Calculated properties

Calculations on a F dopant on an O site in ZnMo₂O₇ (space group #4) (at (0.25, 0.79, 0.41) on Wyckoff site 2a, growth optimized to form this defect) with r2SCAN with HSE06 band edges yield a formation energy with Fermi level in mid gap of 0.20 eV.